DFT results

Calculations on PaFe2 (space group P63/mmc) with r2SCAN yield a G of 39 GPa and an E-modulus of 106 GPa. With r2SCAN, we obtain for Cu3O4 (space group Fm-3m, No. 225) a G of 37 GPa and an E-modulus of 102 GPa. With r2SCAN, we obtain for Nb2S (space group P4/nmm, No. 129) a G of 50.4 GPa and an E-modulus of 124 GPa. Calculations on MgV2O3 (space group I4/mmm) with r2SCAN+U yield a G of 109 GPa and an E-modulus of 273 GPa.